First-principles data

With GGA-PBEsol, we obtain for the band of the O-H stretch of OH bonded to Hf (one mode per cell) at the reacting site after the step Hf-O-H* + GaMe3 → Hf-O-GaMe2* + CH4 (earlier: HfCl4 binds at O-H and loses Cl as HCl, then H2O replaces the grafted group's Cl with OH, releasing HCl (three times)) on α-cristobalite SiO2(101) surface with 4.9 single silanol groups per nm² (1.6 nm² supercell) (remark: such values missed their lab check in r2SCAN+rVV10; the product may have lower forms) a harmonic normal-mode frequency of 3750 cm⁻¹.